Calculated properties

We ran harmonic transition-state theory on rev-vdW-DF2 on the reaction SiIN(C(CH3)(NCH(CH3)2))(CH(CH3)2)* → iPr-amd* + SiI* on Ni/Si-terminated NiSi(111) (iPr-amd: N,N'-diisopropylacetamidinate) (remark: this method missed its lab check on barriers; the surface itself rearranges; the saddle has no imaginary mode on a rigid slab; the saddle is mainly another motion than the bond's breaking) and found that its decadic logarithm of the forward rate coefficient in s⁻¹ at 200 °C is 9.7, its decadic logarithm of the forward rate coefficient in s⁻¹ at 300 °C is 10.3 and its decadic logarithm of the forward rate coefficient in s⁻¹ at 400 °C is 10.7.